[ωB97M-V//ωB97X-D3(BJ)] gaseous BaH2, name: barium dihydride: Ba 6s AO contribution to the excess-electron MO (optimized anion) = 48 %, H 1s AO contribution to the excess-electron MO (optimized anion) = 9 %, contribution from outside the free atoms' occupied shells to the extra electron's orbital in the optimised anion = 43 %, r_rms of the extra electron's orbital in the relaxed anion = 3.7 Å
[ωB97M-V//ωB97X-D3(BJ)] gaseous BaF, name: barium monofluoride: Ba 6s AO contribution to the excess-electron MO (optimized anion) = 86 %, contribution from outside the free atoms' occupied shells to the extra electron's orbital in the optimised anion = 13 %, r_rms of the extra electron's orbital in the relaxed anion = 3.5 Å